Calculated properties

gas-phase dissociative electron attachment e⁻ + BH(tBu)2 → B(tBu)2 + H⁻
functional: r²SCAN-D4//ωB97X-D3(BJ)
remark: not checked against measurements
0 K thermochemical threshold energy: 3.49 eV

gas-phase dissociative electron attachment e⁻ + NiH(iPr-amd) → Ni(iPr-amd) + H⁻, iPr-amd: N,N'-diisopropylacetamidinato
functional: ωB97M-V//ωB97X-D3(BJ)
remark: not checked against measurements
0 K thermochemical threshold energy: 1.85 eV

gas-phase dissociative ionization e⁻ + Te(SMe)2 → Te(SMe) + SMe⁺ (rearranged) + 2 e⁻
functional: B2GP-PLYP-D3(BJ)//ωB97X-D3(BJ)
remark: not checked against measurements
0 K thermochemical threshold energy: 10.01 eV

gas-phase dissociative electron attachment e⁻ + CrO2(OiPr)2 → CrO2(OiPr)⁻ + OiPr
functional: ωB97M-V//ωB97X-D3(BJ)
remark: not checked against measurements; the double hybrid and the other functionals disagree
0 K thermochemical threshold energy: 0.20 eV

gas-phase dissociative electron attachment e⁻ + TeCl(NHtBu) → TeCl + NHtBu⁻
functional: CCSD(T)//ωB97X-D3(BJ)
remark: not checked against measurements
0 K thermochemical threshold energy: 1.48 eV

gas-phase dissociative ionization e⁻ + SbMe2(NEt2) → SbMe(NEt2)⁺ + CH3 + 2 e⁻
functional: PBE0-D3(BJ)//ωB97X-D3(BJ)
remark: not checked against measurements
0 K thermochemical threshold energy: 8.60 eV